{"formula": "hydroxylated wurtzite ZnO(10-10) (OH_t 3.0 nm⁻², OH_br 3.0 nm⁻², H2O 3.0 nm⁻²)", "case": "C atom (in C8H25HfN4; bonded to 3 H and N; one of 8 alike) of reacted Hf(NMe2)4 (turned into C8H25HfN4 (with H from the slab, on O)), adsorbate coverage of 0.75 per nm²", "xc": "HSE06 ΔSCF on r²SCAN+rVV10 geometries", "remark": "its lab check passed, but had no case like this; other products may be lower", "C 1s BE (vs. E_vac of the adsorbate-free surface, one-point calibration to experiment) [eV]": 290.43}
{"formula": "SiO2 on polar GaN surfaces", "case": "Si atom (bonded to 4 O at 1.61 to 1.63 Å; 2.9 Å from the defect's centre; 5.3 Å into the amorphous SiO2 from the interface at the N face (000-1) of GaN) at an O vacancy (charge +2; 2.7 Å into the amorphous SiO2 from the interface at the N face (000-1) of GaN) in a stack", "xc": "HSE06 ΔSCF", "remark": "atoms' shifts narrowly missed their lab check; one small model of the interface; the frozen core made Si's shifts 12% too large in test molecules", "Si 2p XPS peak shift toward higher binding energy from the average position inside the amorphous SiO2 before the defect is introduced [eV]": 0.62}
{"formula": "Ge(110), with one H on each top Ge atom, after adsorbing 0.7 O per nm²", "case": "reaction O(g) → O(surface), 1.36 nm² cell", "xc": "r²SCAN+rVV10", "remark": "this method missed its lab check on metals", "average reaction energy from zero to this coverage [eV]": -5.38}
{"formula": "hafnium zirconate (HfZrO4)", "sg": "Pc, no. 7", "case": "Sr_Hf-V_O, polar orthorhombic phase, Hf and Zr in alternate (001) planes, charge 0, on the O site with 2 Hf at 2.04 to 2.13 Å and 1 Zr at 2.17 Å, atom: Zr with 6 O at 2.01 to 2.18 Å, 2.4 Å from the defect", "xc": "r²SCAN ΔSCF", "remark": "such values missed their lab check, which had only other elements", "Zr 3d core-level shift (CLS) referenced to the ideal bulk crystal [eV]": 0.02, "initial-state contribution to the Zr 3d core-level shift relative to the perfect crystal [eV]": 0.03, "final-state relaxation contribution to the Zr 3d BE shift from the perfect-lattice value [eV]": -0.01}
{"formula": "argutite (germanium(IV) oxide)", "case": "As_Ge-V_Ge, charge -2, spin 1/2, about C1 symmetry, nucleus: Ge with 6 O at 1.87 to 1.92 Å, 1.92 Å from the atom with the most spin", "xc": "r²SCAN on HSE06 geometries", "remark": "the isotropic part lacks core polarization", "⁷³Ge isotropic HF parameter a [MHz]": 11.0, "⁷³Ge anisotropic hf coupling A_aniso (A∥ = A_iso + 2A_aniso) [MHz]": 0.29}
{"formula": "reaction Ru(cymene)(tmm)* → Ru(cymene)* + tmm* on Ru(0001) precovered with 7.5 O per nm²", "case": "1.59 nm² cell, cymene: p-cymene, tmm: trimethylenemethane", "xc": "rev-vdW-DF2", "remark": "this method missed its lab check on clean surfaces' barriers; only an estimate, as no saddle converged", "ETS − EIS, with the adsorbed reactant as initial state [eV]": 0.21}
{"formula": "the gas-phase oxidative addition MoHCp(CO)2 + H2 → MoH3Cp(CO)2", "xc": "ωB97X-D3(BJ)", "S(TS) − ΣS(isolated starting reactants) at 298 K and 1 bar for step 2 of 2 on the singlet path [J/(mol K)]": -127.5, "ZPE contribution to ΔH‡ referenced to infinitely separated reactants (singlet channel, step 2 of 2) [kJ/mol]": 11.7}
{"formula": "monoclinic hafnium(IV) oxide", "case": "Sc_Hf-V_O, O site type: 3 × Hf at mean 2.08 Å, spin polarization 1 μB at q = +2 and 0 μB at q = +1", "xc": "HISS + one-dimensional multiphonon theory with HSE06 coupling", "remark": "the host also self-traps holes; from an extrapolated curve; such values missed their lab check badly, and real capture can be far faster", "hole capture cross-section σp at 300 K via direct multiphonon emission, defect charge q = +1 before capture [cm²]": 4.5e-18}
{"formula": "wurtzite gallium mononitride", "case": "Cd_Ga-Ga_i, charge +2, atom: Cd with 5 N at 2.05 to 2.43 Å and 5 Ga at 2.40 to 2.62 Å, part of the defect", "xc": "PBEsol ΔSCF on r²SCAN geometries", "remark": "such values missed their lab check, which had only other elements", "Cd 3d binding energy minus that of cadmium substituting for gallium in charge state -1 [eV]": 2.70}
{"formula": "the reaction SiCl* → Cl* + Si* on Ru/Si-terminated CsCl-type RuSi(110) precovered with 6.2 P per nm²", "case": "0.97 nm² cell", "xc": "harmonic transition-state theory on optB88-vdW//rev-vdW-DF2", "remark": "the same calculation in rev-vdW-DF2 missed its lab check on clean surfaces' barriers; the surface itself rearranges; the barrier may be too high, as the path starts above the reactants' lowest state", "log10 of the site-normalized backward rate constant in s⁻¹ at unit coverages, 300 °C": 12.6}
{"formula": "β-gallium sesquioxide", "case": "Al_Ga-Li_Ga, charge -1, spin 1/2, on the Ga site with 4 O at a mean 1.84 Å and the Ga site with 6 O at a mean 2.00 Å, about C1 symmetry, nucleus: Al with 6 O at 1.78 to 2.05 Å, part of the defect, 4.31 Å from the atom with the most spin", "xc": "PBEsol on HSE06 geometries", "remark": "the isotropic part lacks core polarization", "a_iso(²⁷Al) [MHz]": -3.94, "b(²⁷Al) = (A∥ − A_iso)/2 [MHz]": 0.35}
{"formula": "gallium zinc oxide (amorphous, 5 Ga per 1 Zn)", "case": "O atom (bonded to 3 Ga; 2.77 Å from the defect) at an O vacancy holding one H (charge -1; as H on metal; the missing O was bonded to 3 Ga and 1 Zn; nearest metals Ga at 1.6 Å, Ga at 1.7 Å, Ga at 2.3 Å, Zn at 2.6 Å and Ga at 3.4 Å)", "xc": "LAK on r²SCAN geometries", "remark": "such values missed their lab check; a learned potential made the glass; metals trap two of the electrons", "NQCC C_Q for ¹⁷O [MHz]": 5.79}